Crystal & System & Theory & Remark & Result \\
\hline
the aqueous cleavage of the Si-H bond of Si(GeH3)3-H (a cluster model of SiGe) by NH2O⁻ & 3 further explicit waters, etchant at 1 mol/L, associative path & LC-ωPBE-D3(BJ)/SMD//B3LYP-D4 & this method missed its lab check; the vibrations don't confirm a saddle & Gibbs free energy of the first transition state (Si-O bond formation) relative to the separated reactants at 25 °C 38.1 kJ/mol \\
Ti–O bond cleavage in Ti(OH)3-OTi(OH)3 (a cluster model of TiO2) by H2SO4 in aqueous solution & microsolvated by 3 additional H2O, c(preassociated etchant) = 1 mol/L, entering ligand first adds to the metal center & LC-ωPBE-D3(BJ)/SMD//B3LYP-D4 & this method missed its lab check; no saddle was found, so a constrained structure stands in for it; includes the metal's uptake of water; the metal may hold too few waters; forms with a further bridge, which can be much lower, were left out & Gibbs free energy of the first transition state (Ti-O bond formation) relative to the separated reactants at 25 °C -29.3 kJ/mol \\
H3PO4-facilitated water attack on cluster-modeled SiGe (SiH2(GeH3)-OH) with Si-O bond rupture in an aqueous medium & with 3 extra explicit water molecules and 1 M etchant, via an associative route & r²SCAN-D4/SMD//B3LYP-D4 & this method missed its lab check; in ωB97M-V/SMD it lies below a neighboring minimum, so is no barrier from that side & Gibbs energy of activation for TS1 measured from the separated reactants (Si-O formation and H transfer, 25 °C) 44.0 kJ/mol; ΔG‡ of the second TS (Si–O scission with H transfer, 25 °C) measured from the separated reactants 52.5 kJ/mol \\
reaction in water of the OH⁻ anion with the silicon nitride model compound Si(NH2)3-NH2 to break the Si–N bond & 1 extra explicit H2O, 1 M etchant, associative mechanism & r²SCAN-D4/SMD//B3LYP-D4 & this method missed its lab check; with so few waters the separated reactants lie too high, so the etchant seems too reactive & Gibbs free energy of the first transition state (Si-O bond formation) relative to the separated reactants at 25 °C 61.0 kJ/mol; Gibbs energy change from the separated reactants to the first intermediate (adduct) at 25 °C 30.4 kJ/mol; second-intermediate free energy referenced to the free reactants (adduct, 25 °C) 20.9 kJ/mol; G(INT3, adduct) − G(separated reactants) at 25 °C 17.6 kJ/mol; Gibbs free energy of TS3 (Si-N bond cleavage) relative to the separated reactants at 25 °C 32.1 kJ/mol; free energy of the product complex with respect to the isolated reactants at 25 °C -38.7 kJ/mol \\